{"compound": "Sc2Ni3Zn", "space_group": "P63/mmc", "system": "(10-10) surface, 12.9 Å film", "method": "optB88-vdW", "work function Φ [eV]": 2.9}